According to r2SCAN meta-GGA, sillimanite (Al2SiO5) (space group Pnma) has a mass density of 3.24 g cm⁻³, a ΔE vs. competing phases of -1 meV per atom and a cohesive energy of 6.46 eV/atom. As measured, it has a density of 3.2 g/cm³ (sillimanite, approximate). According to r2SCAN meta-GGA, half-Heusler BiMgLi (space group F-43m) has a bulk modulus K of 35 GPa.